{"formula": "Pt_Si–H complex near the Si(001)/SiO2 interface", "case": "3.6 Å into the Si from interface 1", "xc": "DFT (r2SCAN)", "remark": "one site in one model; shallow levels aren't counted", "stable charge with the Fermi level at the VBM of Si [e]": 1, "stable charge with the Fermi level at the CBM of Si [e]": -1}
{"formula": "S on Si's site with added H near the interface of Si3N4 on Si(001)", "case": "3.3 Å into the Si from interface 1", "xc": "TASK", "remark": "one site in one model; shallow levels aren't counted; includes a wider rearrangement of the stack", "stable charge with the Fermi level at the VBM of Si [e]": 1, "stable charge with the Fermi level at the CBM of Si [e]": -1}
{"formula": "near-interfacial V_Si center in a Si2N2O-on-Si(001) stack", "case": "0.9 Å into the Si from interface 2, at a site bonded to 1 N + 1 O + 2 Si", "xc": "HISS", "remark": "one site in one model; shallow levels aren't counted; the carrier is trapped on other atoms nearby; a broken-symmetry spin state", "stable charge with the Fermi level at the VBM of Si [e]": 1, "stable charge with the Fermi level at the CBM of Si [e]": -1}
{"formula": "As_Si near the Si4O5N2/Si(001) interface", "case": "1.6 Å into the amorphous Si4O5N2 from interface 2, at a site bonded to 1 N + 3 O", "xc": "TASK", "remark": "one site in one model; shallow levels aren't counted; includes a wider rearrangement of the stack", "stable charge with the Fermi level at the VBM of Si [e]": 1, "stable charge with the Fermi level at the CBM of Si [e]": -1}
{"formula": "interstitial H near the interface of Hf0.5Zr0.5O2/SiO2 on Si(001)", "case": "1.3 Å into the amorphous SiO2 from interface 1, the upper (001) face of Si against SiO2, bonded to 1 Si at charge +1, bonded to 1 Si at charge -1", "xc": "DFT (r2SCAN)", "remark": "one site in one model; shallow levels aren't counted; its rebonding leaves an atom further out short of a bond; its depth differs with its charge", "stable charge with the Fermi level at the VBM of Si [e]": 1, "stable charge with the Fermi level at the CBM of Si [e]": -1}
{"formula": "O vacancy near the interface of HfO2/SiO2 on Si(001) (model 2)", "case": "1.1 Å into the amorphous HfO2 from interface 3, the second interface of SiO2 with HfO2, at a site bonded to 2 Hf + 1 Si", "xc": "DFT (r2SCAN)", "remark": "one site in one model; shallow levels aren't counted; includes a wider rearrangement of the stack; a lower structure may be missing", "stable charge with the Fermi level at the VBM of Si [e]": 2, "stable charge with the Fermi level at the CBM of Si [e]": 0.00}
{"formula": "vacant O site near the interface of the Al2O3/SiO2 stack on the (001) face of Si", "case": "2.6 Å into the amorphous SiO2 from interface 4, the lower (001) face of Si against SiO2, at a site bonded to 2 Si", "xc": "HISS", "remark": "one site in one model; shallow levels aren't counted; the defect moves or rebonds away from this site", "stable charge with the Fermi level at the VBM of Si [e]": 2, "stable charge with the Fermi level at the CBM of Si [e]": 0.00}
{"formula": "near-interfacial V_Si center in a HfO2-on-Si(001) stack", "case": "3.1 Å into the Si from interface 1, the upper (001) face of Si against HfO2", "xc": "DFT (r2SCAN)", "remark": "one site in one model; shallow levels aren't counted; includes a wider rearrangement of the stack; the carrier is trapped on other atoms nearby; its rebonding leaves an atom further out short of a bond", "stable charge with the Fermi level at the VBM of Si [e]": 2, "stable charge with the Fermi level at the CBM of Si [e]": 0.00}